Computed values

At the transition-state theory on HSE06-D3(BJ)//r²SCAN+rVV10 level, the reaction [C6H6N]* + Hf(OiPr)4 → OiPr* + [C6H6N]Hf(OiPr)3 (Hf(OiPr)4 = tetraisopropoxohafnium) at a full inhibitor layer of aniline (bound by aniline + OH* → C6H6N* + H2O; 4.2 per nm²) on amorphous HfO2 with 6.7×10¹⁴ OH/cm² (1.19 nm² slab cell, gas phase at 10 Pa) (remark: not checked against measurements; crowded by its periodic images; from a constrained structure, not a true saddle; one patch of a glass that a learned potential made; the separated products may be too high; with estimated vibrations) shows a log10 of the net turnover frequency in s⁻¹ at 150 °C, neglecting competing reactions of -15.3, a log10 of the net turnover frequency in s⁻¹ at 250 °C, neglecting competing reactions of -13.4 and a log10 of the net turnover frequency in s⁻¹ at 350 °C, neglecting competing reactions of -12.0.

At the transition-state theory on rev-vdW-DF2//r²SCAN+rVV10 level, bis(acetylacetonato)dioxomolybdenum adsorbed on a full inhibitor layer of acetylacetone (enol) (bound by Hacac → C5H7O2* + ½ H2; 2.7 per nm²) on W(110) (clean surface) (in-plane cell area 1.48 nm²) (remark: not checked against measurements; with estimated vibrations) shows an Arrhenius parameter E_a of molecular desorption at 250 °C of 0.63 eV, a log10[k_des,mol (s⁻¹)] at 150 °C of 11.0 and a log10[k_des,mol (s⁻¹)] at 250 °C of 12.4.

At the optB88-vdW//r²SCAN+rVV10 level, the reaction HfCl4 → HfCl3* + Cl* at a full inhibitor layer of butanethiol (bound by BuSH → C4H9S* + ½ H2; 5.7 per nm²) on Ru(0001) with a (2×2) overlayer of 0.25 ML O in hcp hollow sites (in-plane cell area 1.76 nm²) (remark: not checked against measurements; the inhibitors move aside, over an unknown barrier; the top may be a constrained point on the way into the layer) shows a transition-state energy referenced to the reactants at infinite separation of 2.27 eV, an activation barrier relative to the adsorbed state of 2.72 eV and a shift of the transition-state energy by the inhibitor, inhibited less uninhibited surface, each at its best site of 4.17 eV.

According to r²SCAN+rVV10, the reaction Ru(CO)3(tmm·H)* + H2 → RuH(CO)3* + tmm·H2 on TiN(111), with a full layer of O in the places of the next N, and H on one O in three, carrying the product of O-H* + Ru(tmm)(CO)3 → O-Ru(CO)3(tmm·H)* (in-plane cell area 0.93 nm²) (remark: not checked against measurements; other bonds change too; the precursor's own reaction is doubtful; the reference surface relaxed to a lower form) has a ΔE_rxn (separated reactants → adsorbed products) of -0.65 eV and a gaseous product desorption energy of 1.63 eV.